[r2SCAN+rVV10] perovskite (SrZrO3)_8 cell with Sc occupying 1 and Ta occupying 1 of the Zr positions, space group P-1, lowest-energy configuration sampled, fully relaxed at zero pressure (remark: not checked against measurements): mean distance between scandium and its coordinating neighbours = 2.103 Å, smallest nearest-neighbor distance around Sc = 2.080 Å, ECoN(Sc) = 5.9, maximum scandium offset with respect to its site in the ideal structure = 0.00 Å, maximum oxygen offset with respect to its site in the ideal structure = 0.49 Å